Simulation summary

TaNb3Te8 [P-6m2] | r2SCAN+rVV10 | ΔHf -0.5 eV atom⁻¹
Ca4Ti3SnSi4O20 [P-1] | r²SCAN | ΔHf -3.2 eV atom⁻¹
ZrScSe₆ [Pm, #6] | optB86b-vdW | ΔHf -1.0 eV atom⁻¹
BiTi₃Te [P2₁/m, #11] | r²SCAN | ΔHf -0.5 eV atom⁻¹
Cd₂CsCl₅ [Cmcm, #63] | r2SCAN+rVV10 | ΔHf -1.7 eV atom⁻¹
GaNi₃Pr₂ [Imm2, #44] | r²SCAN | ΔHf -0.4 eV atom⁻¹
Sb₂Se₂S [Pnma, #62] | r2SCAN+rVV10 | ΔHf -0.3 eV atom⁻¹
AgCs₃Te₂ [R3̄c, #167] | r2SCAN+rVV10 | ΔHf -1.0 eV atom⁻¹
TiAg₁₆Si₇S₂₄ [P1, #1] | r2SCANh | ΔHf -0.5 eV atom⁻¹
HfTe₇Se₈O₃₂ [P1, #1] | r2SCANh | ΔHf -1.0 eV atom⁻¹
Rh₂CsAs₂ [I4/mmm, #139] | r²SCAN | ΔHf -0.7 eV atom⁻¹
ScSbS₃ [P2₁/m, #11] | HSE | ΔHf -1.2 eV atom⁻¹
BaSn(BO3)2 [R-3] | HSE | ΔHf -2.5 eV atom⁻¹
Pd₄Ca₃P₄ [Immm, #71] | r²SCAN | ΔHf -1.0 eV atom⁻¹
ScSb₃Se₆ [P2₁/m, #11] | r2SCAN+rVV10 | ΔHf -0.7 eV atom⁻¹
UBr₃F [C2/m, #12] | r2SCAN+D4 | ΔHf -2.2 eV atom⁻¹